First-principles data

V5Mo (space group C2/m) | r2SCAN+rVV10 | DOS near EF (about ±0.2 eV): 1.363 states/eV per atom
Nb2VAu (space group P4/mmm) | DFT-PBEsol | DOS near EF (about ±0.2 eV): 0.893 states/eV per atom | Fermi velocity averaged over the Fermi surface: 3.837 10⁵ m/s | Hill shear modulus: 39.76 GPa | aggregate Young's modulus Y (VRH): 111.6 GPa | single-crystal elastic constant C11: 264.0 GPa | single-crystal elastic constant C12: 150.3 GPa
Cs2AuCdI (space group P4/nmm), at 2 GPa | PBEsol+D3 | DOS near EF (about ±0.2 eV): 0.258 states/eV per atom
WNb (space group P21/m), on the lattice of TaNb | optB86b-vdW | DOS near EF (about ±0.2 eV): 0.779 states/eV per atom | Fermi velocity averaged over the Fermi surface: 5.442 10⁵ m/s